Calculated properties

| Crystal | Functional | Remark | Result |
|---|---|---|---|
| film of MgMoN$_{2}$(0001) (P6$_{3}$/mmc) on SrCaSi(101) (Pnma), fit 2 | r2SCAN+rVV10 | - | separation work 1.87 J m-2; minimum distance across the interface d$_{min}$ 2.41 Å; interface dipole barrier -0.0673 eV |
| In$_{0.75}$Al$_{0.0625}$Ga$_{0.1875}$As/In$_{0.6875}$Ga$_{0.3125}$As$_{0.875}$Sb$_{0.125}$, (001) orientation, at the in-plane lattice constant of In$_{0.875}$Al$_{0.125}$As | HSE06 + spin-orbit coupling | - | CBM of In$_{0.6875}$Ga$_{0.3125}$As$_{0.875}$Sb$_{0.125}$ relative to In$_{0.75}$Al$_{0.0625}$Ga$_{0.1875}$As -0.0410 eV; VBM of In$_{0.75}$Al$_{0.0625}$Ga$_{0.1875}$As relative to In$_{0.6875}$Ga$_{0.3125}$As$_{0.875}$Sb$_{0.125}$ -0.160 eV; calculated bandgap of In$_{0.75}$Al$_{0.0625}$Ga$_{0.1875}$As 0.436 eV; calculated bandgap of In$_{0.6875}$Ga$_{0.3125}$As$_{0.875}$Sb$_{0.125}$ 0.235 eV |
| TiSi$_{2}$(111) (Fddd)/GeSe(100) (Pnma) Schottky contact | r2SCAN+rVV10 with HSE06 band edges | this method failed a lab check: a barrier's change between two metals on one substrate | Schottky barrier Φ$_{n}$ 0.904 eV; Schottky barrier Φ$_{p}$ 0.428 eV |
| interface between Cu$_{3}$Au(111) and La$_{2}$SiO$_{5}$($\bar{1}$01) | r2SCAN+rVV10 with HSE06 band edges | - | Schottky barrier Φ$_{n}$ 3.04 eV |
| LaYO$_{3}$(100) (Pnma) with a BiInO$_{3}$(010) (Pna2$_{1}$) overlayer | r2SCAN+rVV10 with HSE06 band edges | - | VBM of BiInO$_{3}$ relative to LaYO$_{3}$ 0.563 eV; CBM of BiInO$_{3}$ relative to LaYO$_{3}$ -1.95 eV |
| P-3m1 La2O3(01-11) on an I-42m Cu2ZnGeS4(001) substrate | r2SCAN+rVV10 | - | separation work 0.783 J m-2; minimum distance across the interface d$_{min}$ 1.93 Å; interface dipole barrier -1.40 eV |
| Dy$_{2}$O$_{3}$(110) (Ia$\bar{3}$) with a BeSe(110) (F$\bar{4}$3m) overlayer | r2SCAN+rVV10 with HSE06 band edges | 4f levels left out | VBM of BeSe relative to Dy$_{2}$O$_{3}$ 2.28 eV; CBM of BeSe relative to Dy$_{2}$O$_{3}$ 0.126 eV |
| film of Ag(111) (Fm$\bar{3}$m) on GaSe(0001) (P$\bar{6}$m2) | r2SCAN+rVV10 | - | minimum distance across the interface d$_{min}$ 2.93 Å; interface dipole barrier 0.544 eV |